thallium(I) oxide, N dopant on an O site in a sheet, 25% N doping | PBEsol (remark: doubtful: the moment doesn't fit the electron count, so bands are partly filled on this k-mesh) | total spin moment m_s of the cell: 0.844 μB | maximum site-projected spin moment: 0.500 μB
hexagonal MoNiP₂ [P6₃/mmc, hexagonal], Mn dopant on a Mo site, on 1 of 8 sublattice sites | PBE (remark: doubtful) | total spin moment m_s of the cell: 1.832 μB
tetragonal BST50 [I4mm, tetragonal], N dopant on an O site (site 2 of 2), 16.7% N doping | PW91 | total spin moment m_s of the cell: 1 μB | maximum site-projected spin moment: 0.663 μB
SSeW, Bi dopant on a S site in a sheet, on 1 of 12 sublattice sites | PW91 (remark: doubtful) | total spin moment m_s of the cell: 1 μB
tetragonal ordered AlP₀.₅As₀.₅ [P-4m2, tetragonal], Ti dopant on an Al site (next to 4 P), on 1 of 16 sublattice sites | PW91 | total spin moment m_s of the cell: 1 μB | maximum site-projected spin moment: 0.660 μB
orthorhombic lithium orthogermanate [Cmcm, orthorhombic], Sb dopant on a Ge site, on 1 of 4 sublattice sites | revTPSS | total spin moment m_s of the cell: 1 μB | maximum site-projected spin moment: 0.200 μB
Cd3SSe2 [Cm], As substituting for S (site 1 of 2), 1 in 6 | r2SCAN | total spin moment m_s of the cell: 1 μB | maximum site-projected spin moment: 0.299 μB
monoclinic O₈TiV₃ [P2/m, monoclinic], P dopant on an O site (site 3 of 4), 6.25% P doping | HSE06 | total spin moment m_s of the cell: 11 μB | maximum site-projected spin moment: 1.583 μB
trigonal SSeSn [P3m1, trigonal], P dopant on a S site (site 2 of 3), on 1 of 12 sublattice sites | HSE06+D3(BJ) (remark: doubtful) | total spin moment m_s of the cell: 1 μB | maximum site-projected spin moment: 0.245 μB
ferroelectric orthorhombic zirconium dioxide, N dopant on an O site (3-fold site), on 1 of 16 sublattice sites | PBEsol | total spin moment m_s of the cell: 1 μB
monoclinic ordered Ge₁.₅Si₁.₅N₄ [Pm, monoclinic], neutral vacant Ge site (site 2 of 3), 28-site supercell | LDA (remark: doubtful: the moment doesn't fit the electron count, so bands are partly filled on this k-mesh) | total spin moment m_s of the cell: 3.408 μB | maximum site-projected spin moment: 0.362 μB
epsilon-molybdenum(VI) oxide, N dopant on an O site (site 2 of 3), on 1 of 24 sublattice sites | rVV10 | total spin moment m_s of the cell: 1 μB | maximum site-projected spin moment: 0.544 μB
cubic BiFeV [F-43m, cubic], W dopant on a vanadium site, on 1 of 8 sublattice sites | r2SCAN+rVV10 (remark: doubtful) | total spin moment m_s of the cell: 1 μB | maximum site-projected spin moment: 2.353 μB
rhombohedral BiLi₇O₆ [R3, rhombohedral], F dopant on an O site (5-fold site), on 1 of 12 sublattice sites | PBEsol | total spin moment m_s of the cell: 0.985 μB | maximum site-projected spin moment: 0.159 μB
SnSi3C4 [P-43m], B substituting for C, 1 in 16 | r2SCAN | total spin moment m_s of the cell: 0.999 μB | maximum site-projected spin moment: 0.211 μB
trigonal Al₅GaSb₆ [P3m1, trigonal], neutral Sb self-interstitial, 36-site supercell | PBE+D3 (remark: doubtful) | total spin moment m_s of the cell: 0.332 μB | maximum site-projected spin moment: 0.088 μB
trigonal ordered In₀.₅Al₀.₅N [P3m1, trigonal], neutral vacant N site (next to 1 Al and 3 In), 36-site supercell | PBE (remark: doubtful) | total spin moment m_s of the cell: 0.386 μB | maximum site-projected spin moment: 0.011 μB
tetragonal K₃O₈Ta [I-42m, tetragonal], neutral vacant K site (4-fold site), 24-site supercell | LDA | total spin moment m_s of the cell: 1 μB | maximum site-projected spin moment: 0.072 μB
lithium hydroxide, neutral vacant H site in a sheet, 24-site supercell | PBE | total spin moment m_s of the cell: 1 μB | maximum site-projected spin moment: 0.683 μB
trigonal Ga₂In₂SSe₃ [P3m1, trigonal], As dopant on a S site, on 1 of 4 sublattice sites | r2SCAN (remark: doubtful: the moment doesn't fit the electron count, so bands are partly filled on this k-mesh) | total spin moment m_s of the cell: 0.556 μB | maximum site-projected spin moment: 0.069 μB
tetragonal ordered Ba₀.₅Sr₀.₅O [P4/mmm, tetragonal], Y dopant on a Ba site, on 1 of 8 sublattice sites | vdW-DF-cx (remark: doubtful: the moment doesn't fit the electron count, so bands are partly filled on this k-mesh) | total spin moment m_s of the cell: 0.778 μB | maximum site-projected spin moment: 0.055 μB
MgCdZn2O4 [Pm], Ag substituting for Cd, 1 in 4 | LDA | total spin moment m_s of the cell: 1 μB | maximum site-projected spin moment: 0.279 μB
epsilon-InSe [P-6m2], Bi substituting for Se (site 2 of 2), 1 in 16 | rVV10 (remark: doubtful) | total spin moment m_s of the cell: 0.001 μB | maximum site-projected spin moment: 0.000 μB
trigonal Ga₅InN₆ [P3m1, trigonal], neutral vacant N site (site 5 of 6), 48-site supercell | PBE+D3 (remark: doubtful) | total spin moment m_s of the cell: 0.500 μB | maximum site-projected spin moment: 0.091 μB
EuO [Fm-3m], neutral H interstitial, 32-atom cell | r2SCAN | total spin moment m_s of the cell: 110.6 μB | maximum site-projected spin moment: 6.552 μB
tetragonal ordered Ge₀.₅Si₂.₅N₄ [I-4, tetragonal], neutral vacant Si site (site 2 of 2), 28-site supercell | r2SCAN | total spin moment m_s of the cell: 4 μB | maximum site-projected spin moment: 0.541 μB
AsSe₃Sn, In dopant on a Sn site in a sheet, on 1 of 6 sublattice sites | HSE06 | total spin moment m_s of the cell: 1 μB | maximum site-projected spin moment: 0.194 μB
sphalerite (zinc sulphide), neutral vacant Zn site, 32-site supercell | LDA (remark: doubtful: the moment doesn't fit the electron count, so bands are partly filled on this k-mesh) | total spin moment m_s of the cell: 0.598 μB | maximum site-projected spin moment: 0.053 μB
LuAl3O6 [R3], Ge substituting for Al (site 1 of 3), 1 in 12 | PBEsol | total spin moment m_s of the cell: 1 μB | maximum site-projected spin moment: 0.326 μB
trigonal Al₂GaP₃ [P3m1, trigonal], neutral vacant Al site (site 1 of 2), 24-site supercell | LDA | total spin moment m_s of the cell: 1.062 μB | maximum site-projected spin moment: 0.315 μB
tetragonal aluminum phosphide [I-4m2, tetragonal], Pb dopant on an Al site, 6.25% Pb doping, -0.8% biaxial strain in the (001) plane | PBEsol+D3(BJ) | total spin moment m_s of the cell: 0.921 μB | maximum site-projected spin moment: 0.096 μB
CdZnO2 [P3m1], N substituting for O (next to 1 Cd and 3 Zn), 5.56% N | RPBE (remark: doubtful) | total spin moment m_s of the cell: 1 μB | maximum site-projected spin moment: 0.538 μB